Computed values

According to MACE-MPA-0 (machine-learned potential), orthorhombic Ba2BiNbO6 [No. 38] has an average volume per atom of 17.3 A^3/atom.
At the PBE+D3(BJ) level, trigonal Hf2ZrSe6 [No. 164] shows an average volume per atom of 24.3 A^3/atom.
According to PET-MAD-S 1.6 (machine-learned potential), rhombohedral CdZnSeTe [No. 160] (-0.8% biaxial strain in the (0001) plane) has an average volume per atom of 28.4 A^3/atom.
At the PET-OMat-S (machine-learned potential) level, tetragonal Mg4STe3 [No. 115] (-0.75% biaxial strain in the (001) plane) shows an average volume per atom of 31.1 A^3/atom.
According to r2SCAN+rVV10, Ta2Mo2SeTe7 [Pm] has an average volume per atom of 25.7 A^3/atom.
At the rev-vdW-DF2 level, Ge2Ga2Se5 [P-3m1] shows an average volume per atom of 22.2 A^3/atom.
At the LDA level, trigonal GeBiIn3Te7 [No. 156] shows an average volume per atom of 29.3 A^3/atom.
At the LDA level, GaBAs2 [P-6m2] shows an average volume per atom of 22.2 A^3/atom.